First-principles data

Formula  System  Method  Remark  Most stable charge state for E_F at the valence band maximum of orthorhombic Hf₀.₅Zr₀.₅O₂ [e]
O vacancy plus N close to the interface between orthorhombic-phase Hf₀.₅Zr₀.₅O₂(100) and amorphous SiO₂  at a depth of 0.7 Å in orthorhombic Hf₀.₅Zr₀.₅O₂, measured from interface 1  TASK  one site in one model; shallow levels aren't counted; the defect moves or rebonds away from this site; includes a wider rearrangement of the stack; a more oxidized form may be more stable; its depth differs with its charge  5